* Cs₃KTa₂Cl₁₂ (space group #115): GGA-PBE energy relative to the composition-weighted average of Cs₂TaCl₆ and K₂TaCl₆ in their Fm3̄m forms 2.846 meV per atom